At the r2SCAN level, the interface between crystalline Ti3HfN4 and a-HfO2, with 7 O/nm² at the interface (remark: a learned potential made the glass) shows a work function of the separated electrode of 5.957 eV.

According to r2SCAN, the interface between BiMo and a-Al2O3 (remark: a learned potential made the glass) has a work function of the separated electrode of 4.023 eV and an unrelaxed work of separation of 0.166 J m-2.

At the r2SCAN level, the interface between Co3Mo and a-HfO2 (remark: a learned potential made the glass) shows a work function of the separated electrode of 4.228 eV and an unrelaxed work of separation of 2.215 J m-2.

At the r2SCAN level, Bi3Ta on amorphous Al2O3 (remark: a learned potential made the glass) shows a work function of the separated electrode of 4.067 eV and an unrelaxed work of separation of 0.284 J m-2.

According to r2SCAN, the interface between crystalline Ru3Ag and a-ZrO2 (remark: a learned potential made the glass) has a work function of the separated electrode of 4.837 eV and an unrelaxed work of separation of 1.325 J m-2.

At the r2SCAN level, crystalline Ag on amorphous ZrO2 with 2 O/nm² between them (remark: a learned potential made the glass) shows a work function of the separated electrode of 5.559 eV and an unrelaxed work of separation of 1.724 J m-2.

According to r2SCAN, the interface between crystalline NbTaC2 and a-HfSiO4 (remark: a learned potential made the glass) has a work function of the separated electrode of 3.642 eV and an unrelaxed work of separation of 1.284 J m-2.

According to r2SCAN, the interface between largely disordered CdTc and a-HfO2, with 2 O/nm² at the interface (remark: a learned potential made the glass) has a work function of the separated electrode of 4.613 eV and an unrelaxed work of separation of 2.040 J m-2.

According to r2SCAN, Sc3Ti on amorphous Al2O3 (remark: a learned potential made the glass) has a work function of the separated electrode of 3.056 eV and an unrelaxed work of separation of 4.554 J m-2.

According to r2SCAN, the interface between largely disordered Zn3Zr and a-HfO2, with 4.5 O/nm² at the interface (remark: a learned potential made the glass) has a work function of the separated electrode of 4.594 eV.

According to r2SCAN, the interface between Fe3Ni and a-HfO2 (remark: a learned potential made the glass) has a work function of the separated electrode of 4.148 eV and an unrelaxed work of separation of 2.058 J m-2.

At the r2SCAN level, the interface between crystalline ZrAlN2 and a-ZrO2 (remark: a learned potential made the glass) shows a work function of the separated electrode of 3.061 eV and an unrelaxed work of separation of 3.097 J m-2.

At the r2SCAN level, crystalline TiWN2 on amorphous ZrO2 (remark: a learned potential made the glass) shows a work function of the separated electrode of 3.198 eV and an unrelaxed work of separation of 2.551 J m-2.

At the r2SCAN level, the interface between Ti3Au and a-HfSiO4 (remark: a learned potential made the glass) shows a work function of the separated electrode of 3.610 eV and an unrelaxed work of separation of 2.332 J m-2.

According to r2SCAN, largely disordered LuRh on amorphous HfSiO4 (remark: a learned potential made the glass) has a work function of the separated electrode of 2.997 eV and an unrelaxed work of separation of 3.068 J m-2.

According to r2SCAN, the interface between largely disordered Sr and a-HfO2, with 2 O/nm² at the interface (remark: a learned potential made the glass) has a work function of the separated electrode of 2.877 eV and an unrelaxed work of separation of 3.194 J m-2.

At the r2SCAN level, the interface between crystalline Mo3Zr and a-HfO2, with 7 O/nm² at the interface (remark: a learned potential made the glass) shows a work function of the separated electrode of 4.826 eV and an unrelaxed work of separation of 2.962 J m-2.

At the r2SCAN level, the interface between ReRu and a-HfO2 (remark: a learned potential made the glass) shows a work function of the separated electrode of 4.454 eV and an unrelaxed work of separation of 2.167 J m-2.

According to r2SCAN, Co3Hf on amorphous ZrO2 (remark: a learned potential made the glass) has a work function of the separated electrode of 3.924 eV and an unrelaxed work of separation of 3.070 J m-2.

At the r2SCAN level, crystalline NbC on amorphous HfSiO4 (remark: a learned potential made the glass) shows a work function of the separated electrode of 3.689 eV and an unrelaxed work of separation of 1.141 J m-2.

According to r2SCAN, MoPd on amorphous HfO2 (remark: a learned potential made the glass) has a work function of the separated electrode of 4.372 eV and an unrelaxed work of separation of 1.539 J m-2.

According to r2SCAN, the interface between largely disordered AlY and a-ZrO2 (remark: a learned potential made the glass) has a work function of the separated electrode of 3.039 eV and an unrelaxed work of separation of 4.102 J m-2.

According to r2SCAN, W3Ni on amorphous HfO2 (remark: a learned potential made the glass) has a work function of the separated electrode of 4.303 eV and an unrelaxed work of separation of 2.783 J m-2.

According to r2SCAN, the interface between crystalline NbTaC2 and a-Al2O3, with 7 O/nm² at the interface (remark: a learned potential made the glass) has a work function of the separated electrode of 5.039 eV.

According to r2SCAN, the interface between largely disordered Y3Mo and a-ZrO2, with 4.5 O/nm² at the interface (remark: a learned potential made the glass) has a work function of the separated electrode of 3.109 eV.

At the r2SCAN level, Zr3Ru on amorphous HfO2 (remark: a learned potential made the glass) shows a work function of the separated electrode of 3.371 eV and an unrelaxed work of separation of 3.497 J m-2.

At the r2SCAN level, the interface between Co3Al and a-ZrO2 (remark: a learned potential made the glass) shows a work function of the separated electrode of 4.234 eV and an unrelaxed work of separation of 2.075 J m-2.

According to r2SCAN, largely disordered Sr on amorphous ZrO2 with 4.5 O/nm² between them (remark: a learned potential made the glass) has a work function of the separated electrode of 2.844 eV.

According to r2SCAN, the interface between largely disordered BaTi and a-HfO2, with 2 O/nm² at the interface (remark: a learned potential made the glass) has a work function of the separated electrode of 2.569 eV and an unrelaxed work of separation of 3.019 J m-2.

According to r2SCAN, the interface between crystalline IrZn and a-ZrO2, with 4.5 O/nm² at the interface (remark: a learned potential made the glass) has a work function of the separated electrode of 5.471 eV and an unrelaxed work of separation of 2.329 J m-2.

According to r2SCAN, the interface between W3Mg and a-Al2O3 (remark: a learned potential made the glass) has a work function of the separated electrode of 3.470 eV and an unrelaxed work of separation of 1.987 J m-2.

At the r2SCAN level, the interface between Ru3Cu and a-Al2O3 (remark: a learned potential made the glass) shows a work function of the separated electrode of 4.394 eV and an unrelaxed work of separation of 1.504 J m-2.